DFT results

* amorphous Ga0.7Ba0.3O1.35 on 4H-SiC: r2SCAN with hybrid band edges (remark: a learned potential made the glass; this method failed a lab check: barrier for electrons) CBO (barrier for electrons) -0.443 eV
* tetragonal BaS3(001) with a C15 ScNi2(100) overlayer: r2SCAN+rVV10 (remark: this method failed a lab check: work of separation) W_sep 3.49 J m-2
* Ni(001) coating on NaTaO3(001) (orthorhombic perovskite type): r2SCAN+rVV10 equilibrium interfacial distance d0 1.46 Å
* monoclinic Co2Al9(001) on spinel ZnRh2O4(100): r2SCAN+rVV10 with HSE06 band edges (remark: this method failed a lab check: a barrier's change between two metals on one substrate) electron barrier height 1.07 eV, hole barrier height 1.86 eV
* hexagonal SrCuAs(10-10) with an orthorhombic LaAsTe(101) overlayer: r2SCAN+rVV10 W_sep 0.71 J m-2, minimum interfacial distance 2.39 Å, dipole potential step across the interface 0.27 eV
* hexagonal WC(11-20) with a tetragonal ZrO2(100) (distorted by relaxation) overlayer: r2SCAN+rVV10 (remark: it rests on a soft mode; an idealized interface; this method failed its lab check) inverse interfacial capacitance density in the static limit -4.1 m²/F, EOT increase with ions allowed to relax -1.4 Å
* tetragonal FePd(001) on orthorhombic BaTiO3(010): r2SCAN+rVV10 with HSE06 band edges (remark: this method failed a lab check: a barrier's change between two metals on one substrate) electron barrier height 0.14 eV, hole barrier height 3.37 eV
* Bi in place of Si at the interface of C49-TiSi2(010) on Si(001), 1.69×10¹⁴ per cm²: HSE06 (remark: the contact is strongly strained; the reference site may not be converged; a lone dopant may differ; an idealized interface; the same calculation in r2SCAN failed its lab check) transfer energy of the impurity from bulk Si to bulk C49-TiSi2 1.67 eV
* trigonal Er2O2Se(01-11) with a CrB-type NiB(110) overlayer: r2SCAN+rVV10 minimum interfacial distance 2.03 Å, dipole potential step across the interface 0.92 eV
* tetragonal ZnF2(100) with a rhombohedral GaBO3(10-11) overlayer: r2SCAN+rVV10 W_sep 0.80 J m-2, minimum interfacial distance 1.82 Å, dipole potential step across the interface -0.86 eV
* P-3m1 Ba5Ta4O15(0001) on Fm-3m Ar(111): r2SCAN+rVV10 W_sep 0.16 J m-2, minimum interfacial distance 3.28 Å, dipole potential step across the interface 0.12 eV
* tetragonal AgAlSe2(103) grown on tetragonal AgGaS2(103), fit 2: r2SCAN+rVV10 with dielectric-dependent hybrid r2SCAN band edges (remark: not checked against measurements) valence band offset (film relative to the substrate) 0.17 eV, conduction band offset (film relative to the substrate) 0.29 eV